First-principles data

Cd4SSe2Te (space group R3m, #160) by optB88-vdW (remark: doubtful: it includes the strain energy of another functional's geometry) => heat of formation -0.47 eV atom⁻¹
Zn2MgSSe2 (space group I-4m2, #119) by DFT (PBEsol) => heat of formation -0.87 eV atom⁻¹
layered antiperovskite Li7O2Br3 (space group I4/mmm) by MACE-MPA-0 (machine-learned potential) => heat of formation -1.78 eV atom⁻¹
FrRbLuInI6 (space group F-43m) by r2SCAN+D4 => heat of formation -1.61 eV atom⁻¹
Tl2GeS (space group I-42d) by PBEsol+D3(BJ) => heat of formation 0.07 eV atom⁻¹
ZnPt2ScSr (space group I-4m2, #119) by DFT (LDA) (remark: doubtful: it includes the strain energy of another functional's geometry) => heat of formation -0.84 eV atom⁻¹
Zr4Si2CN (space group P-3m1) by PET-OMat-S (machine-learned potential) => heat of formation -1.00 eV atom⁻¹
MnPtO4 (space group I41md) by hybrid DFT (HSE06) => heat of formation -1.05 eV atom⁻¹
La2PTe (space group P4/mmm, #123) by PET-OMat-S (machine-learned potential) => heat of formation -1.55 eV atom⁻¹
Hf2CN (space group Pmma, #51) by rMS-RPBEl (remark: doubtful: it includes the strain energy of another functional's geometry) => heat of formation -1.21 eV atom⁻¹
Cu3TaTi2 (space group P2/m, #10) by MS1 => heat of formation -0.02 eV atom⁻¹
Ca3Sb2S4Te2 (space group R-3m, #166) by BEEF-vdW => heat of formation -1.31 eV atom⁻¹
Al2RhPt (space group I4/mmm, #139) by DFT (PBEsol) => heat of formation -1.02 eV atom⁻¹
Cd4ZnSeTe4 (space group Imm2, #44) by DFT (PBEsol) => heat of formation -0.41 eV atom⁻¹
BiRb2CsF6 (space group R3, #146) by r2SCAN+rVV10 => heat of formation -2.85 eV atom⁻¹
Cu2Nb2Sr (space group I4/mmm, #139) by hybrid DFT (HSE06) => heat of formation 0.41 eV atom⁻¹
LaLiOS (space group P4/nmm, #129) by DFT (PBEsol) => heat of formation -2.54 eV atom⁻¹
MgCdTe2 (space group Amm2) by hybrid DFT (HSE06) => heat of formation -0.76 eV atom⁻¹
PtPd2NiV8 (space group C2/m, #12) by DFT (PBEsol) => heat of formation -0.20 eV atom⁻¹
MgCN2 (space group R-3m) by rVV10 => heat of formation -0.77 eV atom⁻¹; vs lab value: formation enthalpy = -61 kcal/mol, or -0.661 eV/atom (298 K)
GaFe8 (space group I4/mmm, #139) by r2SCAN+rVV10 => heat of formation -0.05 eV atom⁻¹
Y2TeSe (space group P4mm) by DFT (LDA) => heat of formation -1.61 eV atom⁻¹
TaNbNi6 (space group Cmmm) by DFT (PBEsol) => heat of formation -0.35 eV atom⁻¹
Ga3InP2Sb2 (space group C2, #5) by PBEsol+D3(BJ) (remark: doubtful: it includes the strain energy of another functional's geometry) => heat of formation -0.15 eV atom⁻¹